{"formula": "TaNbVN3", "sg": "P3m1", "xc": "PET-OMAD-S (machine-learned potential)", "average volume per atom [Å³/atom]": 10.0}
{"formula": "AlCuSTe", "sg": "P1, triclinic", "xc": "r²SCAN", "energy difference ΔE with respect to the I212121 ordered configuration [meV/atom]": 45.34}
{"formula": "SbNiF₆", "sg": "R-3, rhombohedral", "case": "under an applied pressure of 3 GPa", "xc": "GGA-PBEsol", "average volume per atom [Å³/atom]": 12.6}
{"formula": "AlCrF₆", "sg": "R-3, rhombohedral", "xc": "GGA-PBEsol", "calculated bandgap [eV]": 1.98}